Simulation summary

[rVV10] TaMoSSe3 (space group P3m1), Sb substituting for S (next to 3 Mo), 1 in 6: density of states N(E) averaged over approximately EF ± 0.4 eV = 0.519 states/eV per atom
[MS-PBEl] HfTa5W6 (space group C2/m, No. 12), neutral Ta-site vacancy (site 2 of 3), 24-atom supercell: density of states N(E) averaged over approximately EF ± 0.4 eV = 0.922 states/eV per atom
[r2SCAN+rVV10] PbSnRu2O6 (space group R3, No. 146): density of states N(E) averaged over approximately EF ± 0.4 eV = 0.427 states/eV per atom, spin polarization around the Fermi energy = -71.69 %, largest on-site spin moment = 0.693 μ_B
[r2SCAN+rVV10] Co2PtNi (space group P4/mmm, No. 123): density of states N(E) averaged over approximately EF ± 0.4 eV = 0.788 states/eV per atom, spin polarization around the Fermi energy = -65.19 %, largest on-site spin moment = 2.088 μ_B
[r²SCAN] rock-salt ZrC (space group Fm-3m, No. 225), Gd at the Zr position, 1 of 16 replaced: density of states N(E) averaged over approximately EF ± 0.4 eV = 0.163 states/eV per atom, spin polarization around the Fermi energy = -0.07 %, net spin magnetisation per cell = 6.946 μ_B, largest on-site spin moment = 6.758 μ_B
[r²SCAN] GeSiC3 (space group Cm, No. 8): density of states N(E) averaged over approximately EF ± 0.4 eV = 0.079 states/eV per atom
[r²SCAN] Ti2NbSi2 (space group P4/mbm, No. 127), Mn at the Ti position, 1 of 12 replaced: density of states N(E) averaged over approximately EF ± 0.4 eV = 0.485 states/eV per atom, spin polarization around the Fermi energy = 6.30 %, net spin magnetisation per cell = 2.488 μ_B, largest on-site spin moment = 3.256 μ_B
[LDA] MoCuAl10 (space group P-1, No. 2), neutral Cu antisite on the Al site (next to 10 Al, 1 Cu and 1 Mo), 36-atom supercell: density of states N(E) averaged over approximately EF ± 0.4 eV = 0.470 states/eV per atom
[GGA-PBEsol] FeCo5Ni12 (space group Cmmm, No. 65): density of states N(E) averaged over approximately EF ± 0.4 eV = 1.097 states/eV per atom, spin polarization around the Fermi energy = -63.26 %, GH = 117.0 GPa, modulus of elasticity (Hill average) = 300.5 GPa, largest on-site spin moment = 2.676 μ_B, Poisson's ratio (Voigt–Reuss–Hill average) = 0.284
[r2SCAN+rVV10] Si6C5Ge (space group Pm, No. 6): density of states N(E) averaged over approximately EF ± 0.4 eV = 0.074 states/eV per atom
[r2SCAN+rVV10] Mo5Cr3N8 (space group P3m1), S substituting for N (site 7 of 8), 4.17% S: density of states N(E) averaged over approximately EF ± 0.4 eV = 0.531 states/eV per atom
[r²SCAN] PtIn5 (space group I4/mcm) (remark: doubtful): density of states N(E) averaged over approximately EF ± 0.4 eV = 0.223 states/eV per atom
[HSE] SrPbGe (space group Pnma, No. 62): density of states N(E) averaged over approximately EF ± 0.4 eV = 0.392 states/eV per atom
[LDA] ordered Sn0.125Ge0.875 (space group R3, No. 146), As at the Ge position (site 1 of 3), 1 of 28 replaced: density of states N(E) averaged over approximately EF ± 0.4 eV = 0.256 states/eV per atom
[r2SCAN+rVV10+SOC] YRhAl5 (space group P4/mmm, No. 123), neutral Rh-site vacancy, 56-atom supercell (remark: doubtful): density of states N(E) averaged over approximately EF ± 0.4 eV = 0.247 states/eV per atom
[SOGGA] Pu3Al (space group P4mm, No. 99), neutral Pu-site vacancy (4-fold site), 32-atom supercell: density of states N(E) averaged over approximately EF ± 0.4 eV = 2.467 states/eV per atom, spin polarization around the Fermi energy = 2.98 %, net spin magnetisation per cell = 6.235 μ_B, largest on-site spin moment = 4.819 μ_B